First-principles data

At the r2SCAN+U level, Fe₃Sb(PO₄)₄ (space group Pm) shows an elastic constant C46 of 0.3 GPa.
At the r²SCAN level, Pd₆Au₂BP (space group R-3) shows a ρλ along the worst axis of 23.2 ×10⁻¹⁶ Ω m².
According to r2SCAN+rVV10, TlZnPuS₃ (space group Cmcm) has an effective mass of electrons of 4.10 m₀.
At the r2SCAN + spin-orbit coupling level, CsCr₃S₃ (space group P6₃/m) shows a MAE/V of -0.28 MJ/m³ and an anisotropy energy E_ani of -0.095 meV per magnetic atom.